First-principles data

Calculations on a surface Si atom (bonded to 4 O; 2.2 Å below the adsorbate-free surface's top heavy atom) beside reacted acetylacetone (enol) (turned into C6H11O2 (with CH3 from the slab, on Si)) on amorphous SiO2 with 4.1 Si-CH3 groups/nm² (adsorbed at a surface density of 0.69 × 10¹⁴ per cm²) with r2SCAN+rVV10 (remark: one small patch, and a learned potential made the glass; other products may be lower) yield a minimum Si–O bond length of 1.60 angstrom and a longest Si–O bond length of 1.64 angstrom.